Calculations on an undercoordinated As atom with a dangling bond and back bonds to two Ga and one In near the interface between Al₂O₃ and (110) In₀.₅Ga₀.₅As (1.1 Å into the In0.5Ga0.5As from interface 2, the lower (110) face of In0.5Ga0.5As against Al2O3, total charge 0, reaction: As-H → bare As + H in a nearby bond) with HSE (remark: one path at one site in one model; the bonds that change differ from those named; not checked against measurements) yield an activation energy of the forward reaction of 0.92 eV.
Calculations on H diffusion along the coincidence interface of Mo(110) with β-Si₃N₄(0001) (matched at 15:2 surface cells, rotated by 19.5°, Si3N4 strained by 3.6% and 1.5%) with RPBE (remark: the same calculation in r2SCAN missed its lab check; an idealized interface) yield a total activation energy for diffusion along [1̄11] of 1.09 eV, a total activation energy for diffusion along [11̄2] of 0.84 eV, a change in diffusion activation energy from bulk to boundary (direction of lowest activation energy) of 0.68 eV and a segregation-corrected activation energy difference, Q_gb + E_seg − Q_bulk (easiest direction) of -0.35 eV.
With DD-PBE0 on HSE06 geometries, we obtain for F on O's site next to N on O's site in monoclinic ZrO2 (space group P21/c) (charge +1, spin 1/2, on the O site with 3 Zr at a mean 2.09 Å and the O site with 3 Zr at a mean 2.09 Å, about C1 symmetry, nucleus: Zr with 5 O at 2.05 to 2.22 Å, 1 N at 2.13 Å and 1 F at 2.35 Å, 2.13 Å from the atom with the most spin) (remark: this charge is never the stable one; the isotropic part lacks core polarization) a b(⁹¹Zr) (axial hf coupling, A∥ = a + 2b) of -0.78 MHz.
With B3LYP-D4/C-PCM, we obtain for the first intermediate in the aqueous cleavage of the Si-O bond of Si(OH)2F-OSi(OH)3 (a cluster model of SiO2) by acid hydrolysis with H3O⁺ (1 further explicit water, etchant at 1 mol/L, associative path; at this point: adduct) a d(Si–O) for the bond to the leaving group of 1.631 Å.
With PBE0-D3(BJ)//ωB97X-D3(BJ), we obtain for the gas-phase protolysis TaH3Cp2 + CH3OH → TaH3(CH3O)Cp + CpH (remark: the same calculation in ωB97M-V missed its lab check on transition metals' reaction enthalpies) a heat of reaction ΔH at 298 K of 83.2 kJ/mol.
With ωB97M-V/SMD//B3LYP-D4, we obtain for Si–Ge bond cleavage in Si(OH)₃-GeH₃ (SiGe cluster model) by HF₂⁻ and NH₄⁺ in aqueous solution (3 further explicit waters, etchant at 1 mol/L, its parts already together, associative path) (remark: this method missed its lab check; ωB97M-V's barriers for Ge and SiGe are far above those from measured etch rates) a ΔG‡(25 °C, largest rise from reactants or any earlier minimum) of 41.5 kJ/mol and a log10 of the pseudo-first-order Eyring rate constant per bond in s⁻¹ at 25 °C and 1 mol/L preassociated etchant of 5.5.
With DD-PBE0 on HSE06 geometries, we obtain for Ti_Hf-C_O in ordered Hf₀.₅Zr₀.₅O₂ (space group No. 7) (polar orthorhombic phase, Hf and Zr in alternate (001) planes, charge -1, spin 1/2, on the O site with 2 Hf and 1 Zr at a mean 2.11 Å, about C1 symmetry, nucleus: Ti with 1 C at 1.90 Å and 6 O at 2.06 to 2.42 Å, part of the defect, 1.9 Å from the atom with the most spin) (remark: not checked against measurements; this charge is never the stable one) a ⁴⁷Ti quadrupolar coupling constant of -49.5 MHz.
With LDA on r2SCAN+rVV10 geometries, we obtain for a free-standing (-201) film of 6 cation layers cut from θ (C2/m) Al2O3 (indexed on a 11.8 × 2.9 × 5.6 Å cell, 2×1 cell, with 4 H2O taken up on each face per 41 Å² cell) (remark: not checked against measurements) an E_rel (refs. bulk R3̄c α phase and free H₂O, 0 K) of -140.0 meV per cation and an energy above α (corundum, R3̄c) of the parent bulk crystal of 127.8 meV per cation.
Calculations on interstitial O in amorphous In-Ga-Zn oxide (In:Ga:Zn = 2:1:2) (at a site where it rests at charge 0 as a peroxide ion, with O bonded to Ga at 1.93 Å, In at 2.32 Å, In at 2.50 Å, and O bonded to Ga at 1.99 Å, Zn at 2.05 Å) with r²SCAN (remark: a learned potential made the glass; not checked against measurements, and a related check on crystals missed; a single hole may be bound too weakly; one site in one model; includes a lasting rearrangement of the glass) yield an E_c − ε(0/−) of 0.52 eV and an ε(0/−) − E_v of 0.63 eV.
Calculations on the band of the Si-N stretch of NH2 bonded to Si (one mode per cell) at the reacting site after the step N-H* + SiMe3Cl → N-SiMe2Cl* + CH4 on β-Si₃N₄(0001) with 6.0 NH₂/nm² and 6.0 NH/nm² (1.5 nm² cell) with GGA-PBEsol (remark: not checked against measurements; the product may have lower forms) yield an IR intensity per cell with the field normal to the surface of 8.6 km/mol.
With HSE06 on r2SCAN geometries, we obtain for an In atom (bonded to 5 O at 2.08 to 2.18 Å) in amorphous indium-zinc oxide (1:1 In:Zn) (defect-free, quenched sample 6) (remark: such values missed their lab check, which had only other elements; a learned potential made the glass) a C_Q (e²qQ/h) of ¹¹⁵In of 303 MHz.
With r2SCAN+rVV10//rev-vdW-DF2, we obtain for C₂H₆/D0_23-ZrAl₃(110) (Al-terminated) (remark: the same calculation in rev-vdW-DF2 missed its lab check on binding energies) an adsorption free energy in the harmonic approximation at 200 °C and 10 Pa of 0.72 eV, an adsorption free energy in the harmonic approximation at 300 °C and 10 Pa of 0.90 eV and an adsorption free energy in the harmonic approximation at 400 °C and 10 Pa of 1.08 eV.
With r²SCAN, we obtain for the point defect Sb_N in WN (space group No. 221) (remark: not checked against measurements) a defect formation energy of dissolved Sb, chemical potentials set by bulk Sb and N₂ of 7.49 eV.
With DD-PBE0 on HSE06 geometries, we obtain for Ge on Al's site next to interstitial H in wurtzite AlN (space group P63mc) (charge -1, spin 1/2, about Cs symmetry, nucleus: Ge with 1 H at 1.66 Å and 3 N at 2.01 to 2.10 Å, part of the defect and with the most spin) (remark: this charge is never the stable one; the isotropic part lacks core polarization) an isotropic hyperfine coupling A_iso of the ⁷³Ge nucleus of -972 MHz and a uniaxial part (A∥ − A_iso)/2 of the Ge-73 hyperfine tensor of -4.82 MHz.
Calculations on a slab model of the tetragonal HfO₂ (101) surface (P42/nmc, free-standing, 6 cation layers) (indexed on a 3.6 × 3.6 × 5.2 Å cell, with 2 H2O taken up on each face, doped with 1 Si for Hf per 45 Å² cell, dopants in the second cation layer at the face with the lower vacuum level before doping) with r2SCAN+rVV10 (remark: not checked against measurements; sensitive to the arrangement of H) yield a vacuum-level shift on doping at the face where the level was initially higher minus that at the face where it was initially lower of 0.72 eV.
With rev-vdW-DF2, we obtain for the band of the bend of SiH bonded to three Si (2 modes per cell) at the reacting site before the step N-H* + Hf(NEtMe)4 → N-Hf(NEtMe)3* + HNEtMe on Si(100)-2×1 saturated with one NH₂ and one H per dimer (NH₂ groups aligned on one side of the row) (1.2 nm² cell) an ω_harm (intensity-weighted mean) of 591 cm^-1.
Calculations on the hydrolysis of the Si–Br bond in Si(SiH₃)₃–Br (a cluster model of halogen-etched silicon) in aqueous solution (6 further explicit waters, in pure water, associative path) with LC-ωPBE-D3(BJ)/SMD//B3LYP-D4 (remark: this method missed its lab check) yield a relative Gibbs energy of the pre-reactive complex (25 °C, separated reactants as zero) of 22.0 kJ/mol, a free energy of the adduct intermediate relative to the isolated reactants at 25 °C of 8.0 kJ/mol, a ΔG‡ of the second TS (Si–Br scission with H transfer, 25 °C) measured from the separated reactants of 7.2 kJ/mol and a Gibbs energy ΔG of the post-reactive complex relative to the reactants at infinite separation (25 °C) of -11.6 kJ/mol.
With LAK on r2SCAN geometries, we obtain for a Zn atom (bonded to 4 O; 2.77 Å from the defect) at an O vacancy (charge 0; the missing O was bonded to 2 Ga and 2 Zn; nearest metals Ga at 1.6 Å, Ga at 1.8 Å, Zn at 2.5 Å, Zn at 2.6 Å and Zn at 2.8 Å) in amorphous gallium-zinc oxide (2:1 Ga:Zn) (remark: such values missed their lab check; a learned potential made the glass) a QCC C_Q for Zn-67 of 23.7 MHz.
With RPBE, we obtain for Al diffusion along the Σ7 (21-30)[0001] symmetric tilt grain boundary in hcp Ru (remark: the same calculation in r2SCAN missed its lab check; may depend on the cell's width) a vacancy-mediated migration barrier of substitutional Al on Ru sites along [0001], as an Al–vacancy pair of 1.70 eV and a migration activation energy E_m of interstitial(cy) Al parallel to [45̄10] of 3.16 eV.
With PBEsol ΔSCF on r2SCAN+rVV10 geometries, we obtain for a surface Zn atom (bonded to 4 O; 2.5 Å below the adsorbate-free surface's top heavy atom) beside the adsorbed product of the step O-HfCl3* + H2O → O-HfCl2(OH)* + HCl (earlier: HfCl4 binds at O-H and loses Cl as HCl) on amorphous InGaZnO₄ with a surface OH density of 6.9 nm⁻² (coverage 0.86 per nm²) (remark: its lab check passed, but had no case like this; one small patch, and a learned potential made the glass; the surface is metastable, as it has a lower form; the product may have lower forms) a Zn 2p3/2 BE shift from the substrate signal of 0.14 eV.
With rev-vdW-DF2, we obtain for the reaction Rh(acac)(cod)* → Rh(cyclo[CH2CH2CHCHCH2CHCHCH])(acac)* + H* on Rh(111) precovered with 5.7 CO per nm² (1.57 nm² cell, acac: acetylacetonate, cod: 1,5-cyclooctadiene) (remark: this method missed its lab check on clean surfaces' barriers) an E_a from the adsorbed reactant of 0.69 eV and a change in apparent activation energy relative to the clean surface, both measured from the gas phase of -0.21 eV.
Calculations on an O atom (bonded to 1 In and 3 Zn; 3.12 Å from the defect) at interstitial H (charge -1; as a hydroxyl; nearest metals Zn at 2.2 Å, Zn at 2.4 Å, In at 2.5 Å, Zn at 2.7 Å and In at 2.7 Å) in amorphous indium gallium zinc oxide with an atomic ratio of In:Ga:Zn = 5:1:6 with r²SCAN (remark: not checked against measurements; a learned potential made the glass; it may ionize in a larger cell; metals trap two of the electrons, and in HSE06 such forms are almost never as stable as charge +1; without the cell's charged background, about 0.2 eV higher per unit of positive charge; with the core hole its sign may differ) yield an initial-state O 1s core-level shift (CLS) from the mean O binding energy in the defect-free film of -0.07 eV and an initial-state ΔBE(O 1s) vs. the same atom without the defect of -0.19 eV.
With rev-vdW-DF2, we obtain for H₂* + Cl* → HCl* + H* on an Al-terminated NiAl(100) slab (remark: this method missed its lab check; only an estimate, as no saddle converged; a reactant or product has no intact minimum) an E_act vs. separately adsorbed reactants of 1.53 eV.
Calculations on HfO₂:La,Y (Pbcn, cation fractions 3.12% La and 3.12% Y, compensating V_O on 1.56% of O sites) (stress-free, one quasi-random Hf30LaYO63 cell) with HSE06 on r2SCAN+rVV10 geometries (remark: not checked against measurements) yield a calculated band gap (counting any defect levels) of 5.0 eV.
With r²SCAN, we obtain for Sc-doped polar orthorhombic HfO₂ (Pca2₁) with Sc on 12.5% of cation sites and charge-compensating vacancies on 3.12% of O sites ((111) film at -2% biaxial strain, one quasi-random Hf28Sc4O62 cell, uniform polarization reversal with oxygen crossing the cation planes, through Pbcm) (remark: the same calculation in r2SCAN+rVV10 missed its lab check; includes an atom's hop to another site; real films switch at far lower fields) an intrinsic switching field from the maximum slope of the energy path, forward of 21.6 MV/cm and an intrinsic switching field from the maximum slope of the energy path, backward of 22.4 MV/cm.
Calculations on solid Hf2(thd)2(OiPr)6 (molecular crystal, space group P-1, 1 formula unit per primitive cell, an ordered model of a disordered crystal) with PBE0-D4//rev-vdW-DF2 (remark: the same calculation in rev-vdW-DF2 missed its lab check on differences between like compounds; melting and decomposition are ignored; this method overstates metal-organics' vapor pressures, on average over tenfold; a very soft mode may overstate the entropy and pressure) yield a log10 of the vapor pressure in Pa at 25 °C of -5.5, a log10 of the vapor pressure in Pa at 200 °C of 4.4, a log10 of the vapor pressure in Pa at 250 °C of 6.0, a log10 of the vapor pressure in Pa at 300 °C of 7.4 and a T_sub(P_vap = 1 Torr) of 416 K.
Calculations on the point defect Moᵢ in ordered In₀.₅Al₀.₅P (space group No. 115) (in the growth that favours it most, with chemical potentials relative to the elements of -0.66 eV for Mo) with r2SCAN with HSE06 band edges (remark: a lower state may be missing; not checked against measurements) yield a formation energy (charge +2, Fermi level at VBM) of 2.37 eV, a formation energy (charge +1, Fermi level at VBM) of 3.03 eV, a formation energy (charge 0, Fermi level at VBM) of 4.19 eV, a formation energy (charge -2, Fermi level at VBM) of 9.37 eV and a formation energy (E_F = E_g/2) of 4.17 eV.
With r2SCAN-D4//rev-vdW-DF2, we obtain for W(C₅H4tBu)2Cl₂(s) (molecular crystal, space group P21, hypothetical packing copied from the Mo analogue) (remark: the same calculation in rev-vdW-DF2 missed its lab check on differences between like compounds; melting and decomposition are ignored; this method overstates metal-organics' vapor pressures, on average over tenfold) a log10 of the vapor pressure in Pa at 25 °C of -5.5, a log10 of the vapor pressure in Pa at 200 °C of 2.6, a log10 of the vapor pressure in Pa at 250 °C of 3.9, a log10 of the vapor pressure in Pa at 300 °C of 4.9 and a T_sub(P_vap = 1 Torr) of 457 K.
With HSE, we obtain for the point defect Si_Bi in BiSbTe₃ (space group No. 10) (an ordered alloy) (remark: this method missed its lab check) a highest stable defect charge state of 1 e and a lowest value of q among the stable charge states of -1 e.
Calculations on Y_Hf-Sc_Hf in monoclinic HfO₂ (charge -1, spin 1/2, about C1 symmetry, nucleus: Hf with 7 O at 2.03 to 2.22 Å, 2.22 Å from the atom with the most spin) with PBEsol on HSE06 geometries (remark: this charge is never the stable one; the isotropic part lacks core polarization) yield a ¹⁷⁷Hf Fermi contact hyperfine interaction of -11.0 MHz and a ¹⁷⁷Hf anisotropic hyperfine parameter b (A∥ = a + 2b) of -0.36 MHz.
With r²SCAN, we obtain for a Ga atom (bonded to 5 O; to 6 O without the defect; 2.46 Å from the defect) at an O vacancy holding one H (charge +1; as H on metal; the missing O was bonded to 1 In, 1 Ga and 2 Zn; nearest metals Zn at 1.9 Å, Zn at 1.9 Å, In at 2.2 Å, Ga at 2.5 Å and Ga at 3.6 Å) in amorphous indium gallium zinc oxide with an atomic ratio of In:Ga:Zn = 1:4:1 (remark: not checked against measurements; a learned potential made the glass; without the cell's charged background, about 0.2 eV higher per unit of positive charge; with the core hole its sign may differ) an initial-state Ga 1s core-level shift (CLS) from the mean Ga binding energy in the defect-free film of 0.39 eV and an initial-state ΔBE(Ga 1s) vs. the same atom without the defect of 0.05 eV.
Calculations on a wurtzite-structured AlN(0001) thin film with ruthenium (0001) top and bottom electrodes shorted together (8 cation planes thick, hcp Ru strained to fit the film, abrupt single-domain model, with 1/3 N removed for each outermost cation at its top interface, polarized away from the top interface) with PBEsol on r2SCAN+rVV10 geometries (remark: not checked against measurements) yield an electric field across the film thickness (negative when opposing the polarisation) of 4.4 MV/cm.